Simulation summary

Calculations on BiBO3 (bismuth orthoborate) (P2_1/c) with r2SCAN yield a density of 6.78 g/cm³, an energy above competing phases of 0 meV/atom and a cohesive energy of 5.38 eV/atom.

With r²SCAN+rVV10, we obtain for HfNi12In2Ga13 (I-4m2) a density of 8.70 g/cm³, an energy above competing phases of 98 meV/atom, a cohesive energy of 4.28 eV/atom and a states at Fermi level of 0.40 per eV per atom.